First-principles data

## PtIr [#59]
r2SCAN+SOC results
density of states within about 0.2 eV of the Fermi energy: 1.087 states/eV per atom
Fermi-surface average of vF: 3.752 10⁵ m/s

## Sb3Se2 [#166], (0001) plane strained biaxially by -1.2%
DFT (LDA) results
density of states within about 0.2 eV of the Fermi energy: 0.585 states/eV per atom
E(ε) − E(0): 1.059 meV/atom
mean in-plane stress (negative in compression): -0.732 GPa